First-principles data

Q: What does r2SCAN on HSE06 geometries give for a pair made of substitutional In and substitutional Au in diamond cubic silicon (charge 0, spin 1, about C3v symmetry, nucleus: Si with 3 Si at 2.33 to 2.35 Å and 1 In at 2.54 Å, 4.26 Å from the atom with the most spin, mean of 3 alike) (remark: the ground state is unsure)?
A: The net spin on the atom (in its Voronoi cell) is 0.043 electrons.

Task: estimate the PBEsol on HSE06 geometries result for Ti on Ga's site in zinc-blende GaP (F-43m) (charge -1, spin 1, about Td symmetry, nucleus: P with 4 Ga at 2.35 to 2.36 Å, 5.97 Å from the atom with the most spin, mean of 12 alike).
Answer: net spin on the atom (in its Voronoi cell) 0.005 electrons

Q: What does HSE06 hybrid DFT give for a pair made of a W dopant on a Hf site and a C dopant on an O site in m-hafnium oxide (charge -2, spin 1, on the O site with 4 Hf at a mean 2.20 Å, about C1 symmetry, nucleus: Hf with 6 O at 2.06 to 2.28 Å and 1 C at 2.17 Å, 3.24 Å from the atom with the most spin)?
A: The net spin on the atom (in its Voronoi cell) is 0.032 electrons, the net s spin on the atom (in its PAW sphere) is 0.001 electrons, the net p spin on the atom (in its PAW sphere) is 0.001 electrons and the net d spin on the atom (in its PAW sphere) is 0.026 electrons.

Task: estimate the DD-PBE0 on HSE06 geometries result for a pair made of an Y dopant on a Zr site and an Al dopant on a Zr site in HZO (HfZrO4) (Pc) (polar orthorhombic phase, Hf and Zr in alternate (001) planes, charge -1, spin 1/2, about C1 symmetry, nucleus: Hf with 7 O at 2.03 to 2.30 Å, 2.3 Å from the atom with the most spin) (remark: this charge is never the stable one).
Answer: net spin on the atom (in its Voronoi cell) -0.007 electrons